First-principles data

* orthorhombic Ag2ClF2 [Fddd]: SevenNet-l3i5 (machine-learned potential) lowest zone-centre optic mode frequency (negative when imaginary) -45.96 cm-1
* orthorhombic indium(II) sulfide, palladium at the indium position, on 1 of 16 sublattice sites: HSE (remark: doubtful) calculated width of the largest electronic gap close to E_F 0.793 eV, calculated HOMO-LUMO gap 0.793 eV [lab value: undoped InS (orthorhombic, Pnnm): band gap 1.9 eV]